compound; system; functional; remark; C_Q(¹⁷O) [MHz]
amorphous InGaZnO4 (cooled at 3 K/ps); "O atom (bonded to 1 Ga and 3 Zn; 2.72 Å from the defect) at an O vacancy holding one H (charge +1; as H on metal; the missing O was bonded to 1 Ga and 3 Zn; nearest metals Ga at 1.8 Å, Zn at 1.9 Å, Zn at 2.9 Å, Zn at 3.1 Å and Ga at 3.3 Å)"; HSE06 on r2SCAN geometries; "such values missed their lab check; a learned potential made the glass; includes a lasting rearrangement of the glass"; 1.81